Crystal	Symmetry	Case	Method	Remark	Result
zinc-blende FeN	F-43m	+0.8% uniaxial strain along [110]	DFT (PBEsol)	-	density of states within about 0.2 eV of the Fermi level 0.646 states/eV per atom; mean Fermi velocity 3.695 10⁵ m/s; energy relative to the unstrained cell 0.451 meV/atom; uniaxial stress, positive in tension 1.918 GPa
VNbC2	#166	in the TaNbC2 lattice	DFT-LDA	-	density of states within about 0.2 eV of the Fermi level 0.487 states/eV per atom; mean Fermi velocity 4.453 10⁵ m/s
HgBaBi	#187	-	rSCAN	-	density of states within about 0.2 eV of the Fermi level 0.882 states/eV per atom; mean Fermi velocity 3.765 10⁵ m/s
Ni2GeSi	Pmc21	-1.5% biaxial strain in the (100) plane	revTPSS	-	density of states within about 0.2 eV of the Fermi level 0.276 states/eV per atom
ZrBr	#166	-	LDA (VWN)	doubtful	density of states within about 0.2 eV of the Fermi level 0.205 states/eV per atom
TaCu	#187	-	DFT (PBE)	-	density of states within about 0.2 eV of the Fermi level 0.622 states/eV per atom; mean Fermi velocity 4.745 10⁵ m/s; shear modulus (Hill average) 54.68 GPa; Young's modulus (Hill average) 147.8 GPa; elastic constant C11 258.6 GPa; elastic constant C12 180.4 GPa
Si3GeSn2	#44	-	r2SCAN+rVV10	-	density of states within about 0.2 eV of the Fermi level 0.037 states/eV per atom
CuInAsCl	I212121	+2% biaxial strain in the (100) plane	DFT-LDA	doubtful	density of states within about 0.2 eV of the Fermi level 0.030 states/eV per atom